Simulation summary

Calculations on an O atom (bonded to 3 In and 1 Ga at 1.90 to 2.29 Å) in amorphous InGaZnO4 (a-InGaZnO4) (defect-free, quenched sample 5) with r2SCAN with semicore states (remark: such values missed their lab check; a learned potential made the glass) yield a quadrupole coupling C_Q of ¹⁷O of -3.20 MHz. Calculations on a Zn atom (bonded to 4 O at 1.98 to 2.04 Å) in indium zinc oxide (amorphous, 1 In per 1 Zn) (defect-free, quenched sample 3) with LAK on r2SCAN geometries (remark: such values missed their lab check; a learned potential made the glass; the sign means little, as η is near 1) yield a quadrupole coupling C_Q of ⁶⁷Zn of -17.9 MHz.